{"formula": "Sn (tin)", "sg": "No. 69", "xc": "SCAN", "mean density of states in a window of roughly ±0.4 eV centred on EF [states/eV per atom]": 0.513}
{"formula": "NbNi5", "sg": "No. 216", "case": "under an applied pressure of 6 GPa", "xc": "PBEsol+DMFT", "maximum long-time d-shell magnetic moment in the paramagnetic phase [Bohr magnetons]": 0.166, "maximum short-time (τ = 0) d-shell moment [Bohr magnetons]": 1.752, "ratio of the quasiparticle effective mass to the band mass": 1.552}
{"formula": "NbTiSi", "sg": "No. 139", "case": "in the unit cell of ZrTiSi", "xc": "PBEsol", "remark": "without LO-TO splitting", "highest phonon wavenumber at q = 0 (without LO–TO splitting) [cm-1]": 345}
{"formula": "MnCo2Ge", "sg": "Fm-3m", "case": "-3% biaxial strain in the (001) plane", "xc": "PBEsol+DMFT", "maximum long-time d-shell magnetic moment in the paramagnetic phase [Bohr magnetons]": 3.303, "maximum short-time (τ = 0) d-shell moment [Bohr magnetons]": 3.503}